According to PBEsol at r2SCAN's lattice, a substitutional Se atom complexed with a substitutional S atom in Si (silicon) (trigonal C_3v center, charge q = +1) has a mean S–Si distance over 3 neighbors of the defect S atom in a 64-site cell with one k-point of 2.290 Å.